Computed values

| Formula | Symmetry | System | Theory | Remark | Result |
|---|---|---|---|---|---|
| ordered Ga0.25Al0.75P | P-43m, no. 215 | Ca_Al center, chemically ordered alloy, growth conditions giving the lowest formation energy, Δμ(Ca) = -2.4 eV, Δμ(Al) = -1.25 eV with respect to elemental Ca and Al | r2SCAN with HSE06 band edges | not converged with the cell's size; not checked against measurements | E_form at the VBM (q = -1) 3.49 eV; defect formation energy E^f for a mid-gap Fermi level 2.33 eV |
| amorphous Si3N4 with 4.3 NH2 and 4.3 NH per nm² | - | etch step (*N)2(*NH)SiF + HF(g) + NH3(g) → (*N)2SiF2 + *NH2 + NH3(g) (HF breaking the Si-N back bond (to *NH), with NH3 as the proton's relay), at the Si that starts bonded to F at 1.61, N at 1.70, N at 1.78 and N at 1.82 Å, whose 1.70 Å bond breaks, 1.16 nm² cell | rev-vdW-DF2//r2SCAN+rVV10 | not checked against measurements; its edge-sharing tetrahedra may be unusually reactive; one patch of a glass that a learned potential made; one site of one small amorphous model; other bonds change too; the surface is metastable, as it has a lower form | reaction energy from separated reactants to separated products 1.20 eV; relative energy of the adsorbed product state (separated reactants = 0) 1.08 eV; E_des of the gaseous product 0.12 eV |
| the gas-phase dissociation Nb(tBu)F4⁺ → NbF4⁺ + tBu | - | - | ωB97M-V//ωB97X-D3(BJ) | not checked against measurements; the ion is at best metastable | 0 K dissociation energy 1.51 eV |
| amorphous SiO2 with 4.1 OH per nm² | - | reaction O-H* + O-GeF3* → (O)2GeF2* + HF (later ligand exchange; following O-H* + GeF4 → O-GeF3* + HF; the grafted Ge is bonded to one O and one OH of the surface), 1.45 nm² cell | HSE06-D3(BJ)//r2SCAN+rVV10 | not checked against measurements; one patch of a glass that a learned potential made | reaction energy to the separated products 0.52 eV; ΔEr to the adsorbed product state, prior to desorption 0.38 eV; desorption energy of the volatile product 0.13 eV |